{"formula": "isolated slab with 6 metal-atom layers built from bulk P21/c Hf0.5Zr0.5O2 in the (-111) orientation", "case": "Hf and Zr in alternate planes, bare, doped with 1 La for Hf and 1 F for O per 44 Å² cell, dopants in the outermost cation layer", "xc": "r2SCAN+rVV10", "remark": "not checked against measurements", "effective coordination number averaged over La sites": 5.9, "avg. bond length (La) [Å]": 2.391, "mean net atomic charge of La from Bader analysis [e]": 2.17, "average number of cation neighbors of F": 2, "avg. bond length (F) [Å]": 2.180, "mean net atomic charge of F from Bader analysis [e]": -0.78}
{"formula": "isolated slab with 6 metal-atom layers built from bulk P21/c ZrO2 in the (-111) orientation", "case": "2×1 cell, bare, 2 La on Zr sites and 1 O vacancy per 89 Å² cell, dopants in the middle layers", "xc": "r2SCAN+rVV10", "remark": "not checked against measurements", "effective coordination number averaged over La sites": 6.25, "avg. bond length (La) [Å]": 2.379, "mean net atomic charge of La from Bader analysis [e]": 2.14, "smallest lanthanum–lanthanum spacing [Å]": 3.77, "distance from the O vacancy to the nearest La atom [Å]": 1.65, "average change in bond vectors far from the dopants [Å]": 0.02}